Calculated properties

With hybrid DFT (HSE06), we obtain for Ta<sub>5</sub>Al (Cmmm) a density of electronic states g(E) within roughly 0.2 eV on either side of the Fermi level of 0.774 states/eV per atom.
Calculations on TaZr4Zn3 (P4/mmm) with DFT (LDA) yield a density of electronic states g(E) within roughly 0.2 eV on either side of the Fermi level of 0.745 states/eV per atom.
With mBEEF, we obtain for δ-Al3Ni2 (P-3m1) (-3% uniaxial strain along [11-20], other dimensions held) a density of electronic states g(E) within roughly 0.2 eV on either side of the Fermi level of 0.248 states/eV per atom, a total energy per atom referenced to zero strain of 10.27 meV/atom and a uniaxial stress σ (positive in tension) of -8.318 GPa.
Calculations on TiAg3Se4 (P-43m) with DFT (r2SCAN) yield a density of electronic states g(E) within roughly 0.2 eV on either side of the Fermi level of 0.667 states/eV per atom.